Calculated properties

LDA predicts that CdCl2-type nickel dichloride ((0001) biaxial strain, ε = -1%) has a magnetic moment of 0.67 μB/atom.